DFT results

[In(C9H6NO)(H2O)4]²⁺ in aqueous solution, octahedral, singlet, ligand bound by 1 phenolic O and 1 ring N; ligand, in any protonation state: 8-hydroxyquinolinate by ωB97M-V/SMD//B3LYP-D4 with no outer waters (remark: a structure keeps a stray imaginary mode) → Wiberg bond order from In to the ligand's phenolic O 0.44, Wiberg bond order from In to the ligand's ring N 0.39, lowest Wiberg bond order from In to water 0.29, highest Wiberg bond order from In to water 0.31